Simulation summary

1. CH3CHI on Ru(0001) with preadsorbed ethylbenzene (1.3 molecules/nm²), 1.59 nm² cell, PhEt: ethylbenzene: rev-vdW-DF2 (remark: an adsorbed state may be short-lived) nearest-neighbour H_ads–Ru_surf distance 1.97 angstrom, nearest-neighbour I_ads–Ru_surf distance 2.69 angstrom, max. C-H bond length (adsorbate) 1.22 angstrom, C-C bond length of the adsorbed species 1.44 angstrom, carbon–iodine bond length in the adsorbate 2.15 angstrom